Relaxed structures from a DFT study of these cases:
- C on Si's site with added F near the interface of SiO2 on the polar faces of 4H-SiC
- C on Si's site near the interface of SiO2 on the polar faces of 4H-SiC

They can include metastable forms and reference structures, such as a clean host or a free molecule. Learned potentials proposed many of the starting structures, and made any amorphous part.

A periodic cell (C92FH8O63Si119, net moment 1 μB), relaxed in r2SCAN:
283
Lattice="11.0972 0 0 -0.4268 11.089 0 -0.8096 0.6209 25.9901" pbc="T T T"
C 4.058 4.631 0.501
C 4.933 1.632 0.647
C 3.166 7.619 0.616
C 7.962 1.036 0.736
C 0.971 5.297 0.727
C 6.157 6.858 0.694
C 8.274 9.023 0.697
C 10.85 0.107 0.761
C 1.886 2.379 0.759
C 10.014 3.048 0.785
C 7.035 3.886 0.775
C 9.184 6.063 0.812
C 0.182 8.284 0.8
C 5.304 9.811 0.78
C 2.317 10.557 0.756
Si 3.626 2.896 1.233
Si 2.753 5.849 1.169
Si 6.598 2.172 1.346
Si 5.738 5.125 1.289
Si 7.853 7.316 1.347
Si 4.876 8.079 1.325
Si 1.895 8.813 1.336
Si 7.034 10.316 1.27
Si 1.459 0.658 1.376
Si 0.605 3.575 1.384
Si 8.739 4.314 1.391
Si -0.225 6.58 1.435
Si 9.982 9.495 1.373
Si 4.035 11.039 1.358
Si 9.634 1.361 1.495
C 2.753 5.839 3.128
C 6.6 2.15 3.235
C 3.623 2.897 3.163
C 5.733 5.107 3.193
C 7.879 7.313 3.232
C 4.882 8.066 3.213
C 1.909 8.799 3.226
C 7.039 10.309 3.193
C 4.04 11.033 3.237
C 1.47 0.667 3.257
C 9.605 1.387 3.331
C 0.62 3.607 3.265
C 8.739 4.353 3.266
C -0.219 6.566 3.289
C 10.002 9.517 3.257
Si 5.315 3.384 3.843
Si 2.341 4.122 3.825
Si 4.454 6.334 3.824
Si 6.598 8.566 3.835
Si 6.176 0.429 3.86
Si 3.189 1.176 3.85
Si 0.213 1.894 3.923
Si 8.303 2.631 3.897
Si 10.447 4.84 3.899
Si 7.442 5.59 3.858
Si 1.498 7.067 3.853
Si 9.585 7.799 3.887
Si 3.611 9.303 3.858
Si 0.624 10.023 3.872
Si 8.732 10.751 3.899
C 5.321 3.378 5.746
C 2.342 4.121 5.743
C 4.463 6.335 5.732
C 6.603 8.56 5.737
C 6.179 0.422 5.754
C 3.192 1.171 5.75
C 0.206 1.896 5.8
C 8.305 2.634 5.784
C 10.445 4.846 5.784
C 7.45 5.591 5.755
C 1.494 7.068 5.753
C 9.592 7.804 5.771
C 3.616 9.301 5.751
C 0.633 10.027 5.764
C 8.736 10.76 5.783
Si 1.492 0.665 6.394
Si 9.588 1.403 6.406
Si 6.595 2.143 6.394
Si 3.62 2.889 6.383
Si 0.637 3.624 6.402
Si 8.733 4.361 6.399
Si 5.742 5.102 6.374
Si 2.768 5.841 6.383
Si -0.219 6.574 6.39
Si 7.879 7.32 6.374
Si 4.893 8.064 6.362
Si 1.917 8.795 6.383
Si 10.024 9.531 6.39
Si 7.024 10.279 6.388
Si 4.046 11.026 6.381
C 1.495 0.668 8.278
C 9.59 1.407 8.29
C 6.598 2.139 8.288
C 3.625 2.884 8.277
C 0.636 3.624 8.294
C 8.737 4.362 8.285
C 5.746 5.1 8.266
C 2.768 5.842 8.279
C -0.22 6.575 8.278
C 7.883 7.324 8.258
C 4.898 8.065 8.25
C 1.921 8.794 8.273
C 10.032 9.536 8.267
C 7.026 10.283 8.272
C 4.048 11.024 8.274
Si 7.883 0.913 8.927
Si 4.895 1.653 8.941
Si 1.925 2.395 8.916
Si 10.019 3.131 8.928
Si 7.027 3.864 8.908
Si 4.041 4.606 8.913
Si 1.063 5.349 8.921
Si 9.159 6.091 8.905
Si 6.17 6.834 8.879
Si 3.206 7.567 8.912
Si 0.213 8.299 8.899
Si 8.316 9.056 8.877
Si 5.32 9.786 8.902
Si 2.348 10.522 8.904
Si -0.643 11.265 8.898
C 7.891 0.91 10.837
C 1.935 2.398 10.809
C 10.019 3.128 10.838
C 7.023 3.856 10.793
C 4.039 4.609 10.812
C 1.065 5.346 10.824
C 9.145 6.093 10.804
C 6.169 6.838 10.757
C 3.222 7.574 10.821
C 0.221 8.289 10.788
C 8.325 9.071 10.75
C 5.323 9.79 10.796
C 2.351 10.521 10.789
C -0.635 11.267 10.777
C 4.899 1.65 10.866
Si 1.5 0.668 11.396
Si 0.648 3.609 11.436
Si 8.712 4.354 11.448
Si 5.755 5.109 11.383
Si -0.236 6.566 11.419
Si 7.86 7.37 11.356
Si 1.93 8.801 11.416
Si 10.045 9.538 11.376
Si 7.028 10.261 11.421
Si 9.61 1.389 11.451
Si 6.624 2.145 11.484
Si 3.625 2.9 11.497
Si 2.78 5.857 11.451
Si 4.937 8.078 11.459
Si 4.041 10.997 11.471
C 1.52 0.669 13.25
C 5.762 5.125 13.24
C 7.747 7.543 13.222
C 10.078 9.51 13.245
C 9.653 1.299 13.345
C 0.658 3.59 13.331
C 8.678 4.636 13.276
C -0.24 6.569 13.33
C 1.954 8.808 13.288
C 6.997 10.132 13.316
C 6.639 2.111 13.395
C 2.802 5.903 13.352
C 5.107 8.132 13.41
C 4.034 10.979 13.392
C 3.638 2.929 13.466
Si 10.435 4.801 13.82
Si 7.384 5.824 13.783
Si 9.562 7.82 13.815
C 6.683 8.617 13.808
Si 4.566 6.366 13.931
Si 1.464 7.122 13.912
Si 0.671 10.037 13.876
Si 8.755 10.663 13.889
Si 6.17 0.349 13.986
Si 3.195 1.153 13.959
Si 0.251 1.842 13.956
Si 5.415 3.421 13.971
Si 2.31 4.205 14.027
Si 3.644 9.228 14.044
Si 8.344 2.25 14.264
C 9.04 3.909 14.674
O 6.834 8.603 15.255
F 7.344 5.906 15.393
H 1.298 7.198 15.356
O 9.414 7.868 15.438
H 8.589 4.39 15.532
O 0.695 10.208 15.521
O 8.715 10.427 15.52
O 2.963 1.04 15.587
O 0.426 1.651 15.621
O 5.597 3.669 15.594
O 1.967 4.491 15.629
O 4.688 6.163 15.558
O 5.572 11.434 15.6
O 3.359 8.92 15.653
Si 8.298 8.922 15.991
Si 1.535 0.55 16.206
Si 5.19 4.946 16.521
H 10.34 1.736 17.059
Si 2.39 5.113 17.082
O 2.407 6.733 17.113
Si 3.071 8.221 17.11
Si 6.153 0.67 17.163
O 7.361 1.72 17.345
O 3.865 4.523 17.363
O 8.416 8.828 17.569
O 4.809 1.384 17.739
O 6.204 5.332 17.712
O 1.641 0.428 17.807
O 4.517 8.107 17.812
O 9.952 1.494 17.911
O 6.002 10.338 17.909
O 2.101 9.122 18.049
O 1.491 4.548 18.306
Si 8.548 2.122 18.363
O 8.66 3.747 18.46
O 8.864 6.44 18.679
Si 5.505 9.008 18.702
Si 8.27 7.931 18.9
Si 1.465 10.336 18.918
Si 4.521 2.172 19.13
O 6.68 8.01 19.19
O 2.965 2.571 19.282
Si 5.828 5.003 19.287
O 5.468 3.433 19.368
Si 8.644 5.029 19.456
Si 1.859 3.679 19.639
O 0.038 10.024 19.595
O 8.136 1.444 19.775
H 4.766 5.851 19.818
O 4.741 9.503 20.018
O 9.033 8.603 20.139
O 0.503 2.972 20.179
O 7.188 5.164 20.156
O 2.451 10.691 20.177
O 4.953 1.133 20.285
O 9.764 4.824 20.599
Si 10.062 9.677 20.75
Si 4.003 10.756 20.69
O 2.409 4.629 20.865
Si 8.648 1.145 21.269
Si -0.543 3.579 21.274
O 9.221 10.955 21.282
O 9.512 2.444 21.73
O 1.043 6.685 21.737
O -0.271 8.992 22.006
O 7.331 0.911 22.205
Si 1.632 5.231 22.162
O 4.479 10.674 22.239
O 0.379 4.212 22.473
Si 0.182 7.633 22.728
Si 5.604 11.515 23.068
O 9.962 6.789 23.196
O 2.513 5.492 23.499
O 5.222 1.57 23.843
O 1.135 7.937 24.011
O 8.833 4.459 24.103
O 4.106 3.698 24.223
O 9.774 2.034 24.321
O 5.068 5.987 24.303
O 3.931 8.179 24.262
O 6.676 8.239 24.277
O 2.391 10.119 24.336
O 8.701 10.379 24.33
O 6.148 10.64 24.302
O -0.002 11.228 24.332
O 2.617 1.585 24.369
Si 9.593 5.876 24.471
Si 3.667 5.173 24.599
Si 4.072 2.204 24.754
Si 5.316 7.509 24.814
Si 2.434 8.56 24.752
Si 7.311 9.667 24.832
Si 1.497 11.318 24.904
Si 9.631 11.624 24.886
Si 8.802 3.12 25.047
O 7.452 2.134 25.327
O -0.089 5.669 25.284
O 8.553 6.763 25.354
H 0.994 3.014 25.654
H 6.258 4.495 25.67
H -0.649 8.855 25.695
H 4.465 10.444 25.678

A periodic cell (C92FH8O63Si119, charge +1), relaxed in r2SCAN:
283
Lattice="11.0972 0 0 -0.4268 11.089 0 -0.8096 0.6209 25.9901" pbc="T T T"
C 4.057 4.636 0.502
C 4.931 1.637 0.648
C 3.166 7.624 0.617
C 7.961 1.041 0.737
C 0.97 5.302 0.727
C 6.156 6.863 0.695
C 8.274 9.028 0.697
C 10.849 0.113 0.761
C 1.885 2.384 0.76
C 10.013 3.052 0.786
C 7.033 3.891 0.776
C 9.183 6.068 0.813
C 0.181 8.289 0.802
C 5.303 9.816 0.781
C 2.317 10.561 0.757
Si 3.625 2.901 1.23
Si 2.753 5.854 1.166
Si 6.597 2.176 1.344
Si 5.737 5.13 1.286
Si 7.852 7.321 1.345
Si 4.875 8.084 1.323
Si 1.895 8.818 1.335
Si 7.034 10.321 1.267
Si 1.458 0.662 1.374
Si 0.604 3.58 1.381
Si 8.738 4.318 1.388
Si -0.226 6.585 1.433
Si 9.981 9.5 1.37
Si 4.034 11.044 1.356
Si 9.633 1.366 1.493
C 2.753 5.844 3.131
C 6.599 2.154 3.237
C 3.622 2.901 3.165
C 5.732 5.111 3.195
C 7.878 7.318 3.234
C 4.881 8.07 3.215
C 1.908 8.803 3.228
C 7.037 10.312 3.195
C 4.039 11.037 3.239
C 1.47 0.671 3.258
C 9.604 1.391 3.333
C 0.62 3.611 3.266
C 8.738 4.357 3.267
C -0.22 6.571 3.291
C 10.001 9.522 3.258
Si 3.188 1.18 3.847
Si 5.314 3.388 3.839
Si 2.341 4.126 3.821
Si 4.453 6.338 3.821
Si 1.498 7.072 3.85
Si 6.597 8.57 3.832
Si 6.175 0.433 3.857
Si 0.212 1.898 3.919
Si 8.302 2.635 3.893
Si 10.447 4.845 3.896
Si 7.441 5.594 3.854
Si 9.585 7.804 3.884
Si 3.61 9.307 3.856
Si 0.623 10.026 3.87
Si 8.731 10.755 3.896
C 5.32 3.382 5.749
C 2.343 4.125 5.745
C 4.463 6.338 5.735
C 6.602 8.563 5.74
C 6.178 0.426 5.758
C 3.191 1.175 5.753
C 0.206 1.9 5.802
C 8.304 2.637 5.786
C 10.445 4.85 5.786
C 7.45 5.594 5.757
C 1.493 7.072 5.756
C 9.591 7.808 5.773
C 3.615 9.305 5.755
C 0.631 10.03 5.767
C 8.735 10.763 5.785
Si 1.491 0.669 6.39
Si 9.587 1.405 6.399
Si 6.594 2.147 6.389
Si 3.619 2.892 6.379
Si 0.638 3.628 6.395
Si 8.732 4.364 6.391
Si 5.741 5.105 6.371
Si 2.768 5.845 6.38
Si -0.219 6.578 6.384
Si 7.878 7.323 6.369
Si 4.892 8.067 6.359
Si 1.915 8.799 6.381
Si 10.023 9.534 6.386
Si 7.023 10.282 6.384
Si 4.044 11.03 6.378
C 1.494 0.671 8.281
C 9.588 1.409 8.291
C 6.597 2.144 8.294
C 3.625 2.887 8.282
C 0.638 3.627 8.294
C 8.738 4.364 8.288
C 5.746 5.102 8.273
C 2.768 5.846 8.282
C -0.22 6.579 8.281
C 7.881 7.326 8.261
C 4.896 8.067 8.253
C 1.919 8.797 8.278
C 10.03 9.539 8.271
C 7.024 10.285 8.275
C 4.046 11.028 8.279
Si 7.881 0.914 8.918
Si 4.894 1.656 8.937
Si 1.925 2.397 8.912
Si 10.025 3.132 8.911
Si 7.028 3.868 8.903
Si 4.038 4.608 8.91
Si 1.064 5.353 8.915
Si 9.16 6.096 8.892
Si 6.168 6.837 8.876
Si 3.205 7.571 8.911
Si 0.211 8.302 8.898
Si 8.314 9.057 8.874
Si 5.317 9.787 8.899
Si 2.346 10.524 8.903
Si -0.644 11.267 8.891
C 7.887 0.91 10.838
C 1.936 2.399 10.813
C 10.029 3.128 10.831
C 7.033 3.862 10.811
C 4.037 4.61 10.816
C 1.065 5.35 10.827
C 9.149 6.097 10.805
C 6.167 6.839 10.761
C 3.218 7.577 10.826
C 0.215 8.293 10.797
C 8.321 9.069 10.754
C 5.318 9.791 10.798
C 2.347 10.524 10.795
C -0.636 11.269 10.778
C 4.897 1.655 10.879
Si 1.499 0.671 11.397
Si 9.61 1.383 11.424
Si 0.658 3.614 11.43
Si 8.738 4.363 11.39
Si 5.746 5.115 11.38
Si -0.234 6.57 11.414
Si 7.855 7.369 11.355
Si 1.926 8.804 11.419
Si 10.037 9.543 11.376
Si 7.02 10.256 11.416
Si 6.617 2.141 11.471
Si 3.621 2.905 11.5
Si 2.779 5.862 11.452
Si 4.932 8.08 11.461
Si 4.037 10.996 11.473
C 5.743 5.119 13.241
C 7.756 7.506 13.227
C 10.057 9.538 13.249
C 1.506 0.673 13.254
C 0.66 3.594 13.334
C 8.645 4.482 13.312
C -0.278 6.554 13.335
C 1.936 8.808 13.294
C 6.99 10.125 13.31
C 9.62 1.358 13.351
C 6.637 2.119 13.429
C 2.793 5.907 13.358
C 5.103 8.129 13.414
C 4.029 10.983 13.398
C 3.627 2.928 13.476
Si 10.459 4.791 13.849
Si 7.36 5.78 13.79
Si 9.546 7.839 13.825
C 6.676 8.6 13.819
Si 8.382 2.617 13.882
Si 4.555 6.373 13.939
Si 1.449 7.119 13.92
Si 0.658 10.044 13.886
Si 8.725 10.691 13.888
Si 6.167 0.335 13.992
Si 3.185 1.151 13.969
Si 0.254 1.85 13.973
Si 5.382 3.429 13.991
Si 2.309 4.213 14.04
Si 3.633 9.226 14.054
C 9.191 3.936 14.886
O 6.831 8.597 15.257
F 7.36 5.867 15.395
H 1.27 7.193 15.363
O 9.409 7.915 15.445
O 0.677 10.214 15.528
O 8.663 10.477 15.518
O 2.961 1.032 15.594
O 0.431 1.659 15.628
O 5.596 3.681 15.603
O 1.941 4.505 15.632
O 4.695 6.169 15.56
O 5.613 11.439 15.6
H 8.651 4.444 15.675
O 3.344 8.922 15.655
Si 8.285 8.959 16.003
Si 1.533 0.549 16.222
Si 5.178 4.955 16.538
H 10.401 1.801 17.116
Si 2.374 5.122 17.094
O 2.404 6.74 17.109
Si 3.067 8.23 17.122
Si 6.189 0.687 17.167
O 7.432 1.712 17.288
O 3.848 4.523 17.357
O 8.416 8.862 17.576
O 4.858 1.432 17.726
O 6.195 5.346 17.719
O 1.642 0.433 17.817
O 4.52 8.123 17.804
O 9.992 1.528 17.946
O 6.01 10.353 17.912
O 2.096 9.13 18.055
O 1.479 4.551 18.311
Si 8.569 2.141 18.361
O 8.656 3.77 18.429
O 8.868 6.458 18.655
Si 5.506 9.02 18.704
Si 8.272 7.946 18.901
Si 1.46 10.34 18.935
Si 4.535 2.191 19.13
O 6.68 8.017 19.179
O 2.978 2.585 19.266
Si 5.84 5.022 19.306
O 5.475 3.454 19.384
Si 8.66 5.046 19.44
Si 1.865 3.682 19.647
O 0.031 10.027 19.598
O 8.122 1.469 19.762
H 4.779 5.874 19.834
O 4.736 9.509 20.016
O 9.03 8.607 20.145
O 0.518 2.964 20.187
O 7.21 5.183 20.152
O 2.448 10.698 20.186
O 4.957 1.134 20.268
O 9.79 4.829 20.566
Si 4.002 10.764 20.694
Si 10.054 9.687 20.757
O 2.412 4.641 20.863
Si 8.638 1.162 21.261
Si -0.535 3.585 21.268
O 9.209 10.971 21.266
O 9.504 2.462 21.716
O 1.042 6.699 21.735
O -0.28 9.005 22.014
O 7.324 0.927 22.196
Si 1.632 5.246 22.161
O 4.48 10.687 22.238
O 0.378 4.224 22.468
Si 0.179 7.642 22.73
Si 5.605 11.526 23.07
O 9.961 6.794 23.195
O 2.512 5.505 23.498
O 5.223 1.579 23.844
O 1.131 7.945 24.014
O 8.831 4.465 24.104
O 4.1 3.704 24.222
O 9.77 2.038 24.316
O 5.069 5.991 24.305
O 3.93 8.183 24.262
O 6.676 8.244 24.277
O 2.393 10.125 24.336
O 8.703 10.382 24.329
O 6.152 10.648 24.299
O -0.003 11.233 24.332
O 2.616 1.59 24.369
Si 9.592 5.882 24.47
Si 3.665 5.181 24.597
Si 4.07 2.211 24.753
Si 5.316 7.514 24.813
Si 2.434 8.565 24.751
Si 7.312 9.672 24.83
Si 1.497 11.323 24.902
Si 9.631 11.629 24.883
Si 8.8 3.125 25.045
O 7.452 2.137 25.329
O -0.09 5.673 25.285
O 8.553 6.77 25.356
H 0.994 3.019 25.654
H 6.257 4.5 25.671
H -0.649 8.86 25.696
H 4.464 10.449 25.679

A periodic cell (C92FH8O63Si119, charge +2, net moment 1 μB), relaxed in r2SCAN:
283
Lattice="11.0972 0 0 -0.4268 11.089 0 -0.8096 0.6209 25.9901" pbc="T T T"
C 4.061 4.636 0.496
C 4.938 1.636 0.643
C 3.176 7.625 0.608
C 7.972 1.041 0.722
C 0.968 5.29 0.703
C 6.171 6.859 0.688
C 8.287 9.028 0.689
C 2.327 10.564 0.749
C 10.86 0.111 0.752
C 1.893 2.385 0.753
C 10.019 3.046 0.775
C 7.037 3.886 0.767
C 9.203 6.053 0.784
C 0.196 8.29 0.792
C 5.313 9.816 0.772
Si 3.632 2.903 1.23
Si 2.765 5.865 1.169
Si 6.597 2.175 1.343
Si 5.741 5.132 1.286
Si 7.856 7.337 1.348
Si 4.884 8.088 1.321
Si 1.91 8.826 1.334
Si 7.038 10.324 1.264
Si 1.466 0.663 1.371
Si 0.603 3.572 1.384
Si 8.741 4.308 1.385
Si -0.215 6.607 1.442
Si 9.988 9.507 1.37
Si 4.04 11.047 1.353
Si 9.64 1.363 1.491
C 2.758 5.843 3.124
C 6.61 2.15 3.231
C 3.631 2.9 3.16
C 5.74 5.109 3.19
C 7.892 7.314 3.226
C 4.891 8.068 3.208
C 1.918 8.804 3.223
C 7.049 10.311 3.187
C 4.049 11.035 3.234
C 1.48 0.671 3.252
C 9.614 1.39 3.328
C 0.627 3.611 3.261
C 8.747 4.356 3.259
C -0.211 6.569 3.284
C 10.013 9.521 3.252
Si 3.197 1.18 3.849
Si 5.321 3.387 3.841
Si 2.349 4.125 3.824
Si 4.462 6.339 3.824
Si 6.603 8.572 3.834
Si 6.182 0.432 3.86
Si 0.221 1.896 3.922
Si 8.31 2.633 3.896
Si 10.453 4.842 3.898
Si 7.448 5.591 3.858
Si 1.51 7.077 3.855
Si 9.592 7.81 3.891
Si 3.62 9.309 3.859
Si 0.634 10.03 3.873
Si 8.74 10.756 3.898
C 3.201 1.173 5.749
C 5.33 3.379 5.744
C 2.352 4.123 5.74
C 4.471 6.337 5.73
C 6.612 8.561 5.734
C 6.188 0.424 5.755
C 0.215 1.899 5.798
C 8.313 2.636 5.781
C 10.454 4.849 5.781
C 7.459 5.593 5.753
C 1.502 7.071 5.753
C 9.601 7.806 5.771
C 3.625 9.303 5.751
C 0.641 10.03 5.764
C 8.745 10.762 5.781
Si 1.502 0.667 6.394
Si 9.598 1.404 6.403
Si 6.604 2.145 6.394
Si 3.629 2.89 6.382
Si 0.648 3.626 6.399
Si 8.742 4.362 6.396
Si 5.751 5.102 6.374
Si 2.777 5.842 6.383
Si -0.209 6.576 6.39
Si 7.888 7.321 6.374
Si 4.902 8.064 6.363
Si 1.925 8.798 6.386
Si 10.034 9.534 6.391
Si 7.034 10.28 6.388
Si 4.054 11.028 6.383
C 1.504 0.67 8.279
C 9.598 1.408 8.289
C 6.606 2.143 8.292
C 3.634 2.886 8.279
C 0.648 3.627 8.291
C 8.747 4.363 8.286
C 5.755 5.1 8.269
C 2.777 5.845 8.279
C -0.211 6.578 8.279
C 7.891 7.324 8.258
C 4.906 8.066 8.25
C 1.928 8.796 8.276
C 10.04 9.538 8.269
C 7.034 10.283 8.272
C 4.056 11.027 8.277
Si 7.891 0.913 8.922
Si 4.904 1.655 8.941
Si 1.935 2.396 8.915
Si 10.034 3.131 8.915
Si 7.038 3.866 8.907
Si 4.048 4.607 8.914
Si 1.074 5.351 8.919
Si 9.17 6.094 8.897
Si 6.178 6.835 8.88
Si 3.214 7.569 8.914
Si 0.221 8.301 8.902
Si 8.323 9.056 8.878
Si 5.327 9.786 8.902
Si 2.356 10.523 8.907
Si -0.634 11.266 8.895
C 7.897 0.909 10.836
C 1.945 2.398 10.811
C 10.038 3.127 10.829
C 7.042 3.861 10.809
C 4.046 4.609 10.814
C 1.075 5.349 10.825
C 9.159 6.096 10.803
C 6.176 6.838 10.76
C 3.228 7.576 10.824
C 0.224 8.292 10.796
C 8.331 9.068 10.753
C 5.327 9.79 10.796
C 2.357 10.523 10.793
C -0.626 11.268 10.776
C 4.907 1.654 10.877
Si 1.509 0.67 11.399
Si 9.62 1.383 11.427
Si 0.668 3.613 11.433
Si 8.748 4.362 11.396
Si 5.756 5.114 11.383
Si -0.225 6.569 11.417
Si 7.865 7.368 11.358
Si 1.935 8.803 11.422
Si 10.047 9.542 11.379
Si 7.03 10.255 11.419
Si 6.627 2.14 11.475
Si 3.63 2.904 11.503
Si 2.788 5.861 11.456
Si 4.942 8.079 11.464
Si 4.046 10.995 11.476
C 5.752 5.118 13.24
C 7.766 7.505 13.227
C 10.066 9.537 13.249
C 1.516 0.672 13.252
C 9.629 1.357 13.35
C 0.669 3.593 13.333
C 8.655 4.481 13.311
C -0.268 6.553 13.335
C 1.946 8.807 13.293
C 7 10.125 13.309
C 6.647 2.118 13.427
C 2.802 5.906 13.357
C 5.112 8.129 13.413
C 4.039 10.982 13.396
C 3.636 2.928 13.474
Si 7.369 5.78 13.792
Si 9.555 7.838 13.828
C 6.686 8.599 13.82
Si 8.391 2.615 13.884
Si 10.469 4.79 13.851
Si 4.564 6.372 13.942
Si 1.459 7.118 13.922
Si 0.668 10.043 13.887
Si 8.734 10.691 13.889
Si 6.176 0.335 13.994
Si 3.195 1.15 13.97
Si 0.264 1.849 13.974
Si 5.392 3.428 13.993
Si 2.317 4.212 14.041
Si 3.642 9.225 14.056
C 9.199 3.935 14.885
O 6.84 8.597 15.255
F 7.37 5.867 15.396
H 1.279 7.193 15.364
O 9.418 7.915 15.445
O 0.687 10.215 15.527
O 8.672 10.478 15.518
O 2.971 1.033 15.592
O 0.44 1.659 15.626
O 5.605 3.68 15.602
O 1.946 4.504 15.631
O 4.704 6.167 15.561
O 5.618 11.439 15.599
H 8.659 4.444 15.674
O 3.352 8.918 15.654
Si 8.294 8.96 16.005
Si 1.543 0.55 16.222
Si 5.185 4.952 16.54
H 10.413 1.8 17.122
Si 2.381 5.12 17.094
O 2.411 6.738 17.108
Si 3.073 8.228 17.123
Si 6.198 0.686 17.167
O 7.442 1.71 17.282
O 3.855 4.519 17.356
O 8.426 8.866 17.577
O 4.869 1.432 17.729
O 6.201 5.343 17.721
O 1.651 0.437 17.816
O 4.525 8.122 17.805
O 6.018 10.351 17.91
O 10.002 1.529 17.952
O 2.1 9.129 18.052
O 1.485 4.549 18.312
Si 8.576 2.143 18.356
O 8.663 3.771 18.428
O 8.877 6.46 18.654
Si 5.514 9.019 18.702
Si 8.279 7.947 18.9
Si 1.466 10.34 18.929
Si 4.544 2.191 19.131
O 6.688 8.015 19.178
O 2.984 2.58 19.268
Si 5.846 5.023 19.308
O 5.48 3.456 19.391
Si 8.665 5.048 19.435
Si 1.871 3.676 19.643
O 0.036 10.031 19.593
O 8.125 1.472 19.759
H 4.786 5.876 19.838
O 4.747 9.509 20.016
O 9.034 8.609 20.148
O 0.525 2.962 20.192
O 7.218 5.185 20.153
O 2.453 10.694 20.184
O 4.963 1.135 20.273
O 9.795 4.833 20.565
Si 10.058 9.694 20.747
Si 4.007 10.762 20.686
O 2.418 4.634 20.865
Si 8.644 1.166 21.253
Si -0.533 3.587 21.262
O 9.216 10.975 21.269
O 9.506 2.466 21.72
O 1.055 6.703 21.73
O -0.272 9.015 22.01
O 7.333 0.927 22.199
Si 1.634 5.243 22.151
O 4.479 10.684 22.237
O 0.374 4.234 22.471
Si 0.191 7.653 22.712
Si 5.61 11.52 23.055
O 9.969 6.802 23.183
O 2.508 5.501 23.501
O 5.235 1.567 23.854
O 1.137 7.95 24.008
O 8.832 4.465 24.1
O 4.117 3.705 24.221
O 9.777 2.034 24.311
O 5.078 5.989 24.302
O 3.945 8.186 24.258
O 6.702 8.228 24.282
O 2.41 10.129 24.334
O 8.715 10.375 24.326
O 6.156 10.634 24.288
O 0.008 11.228 24.326
O 2.619 1.598 24.366
Si 9.596 5.878 24.436
Si 3.671 5.179 24.582
Si 4.079 2.209 24.742
Si 2.444 8.567 24.734
Si 5.327 7.511 24.8
Si 7.321 9.67 24.815
Si 1.508 11.325 24.89
Si 9.642 11.624 24.869
Si 8.806 3.118 25.032
O 7.456 2.131 25.324
O -0.095 5.712 25.288
O 8.578 6.771 25.359
H 1 3.021 25.647
H 6.26 4.493 25.662
H -0.634 8.857 25.687
H 4.475 10.448 25.669
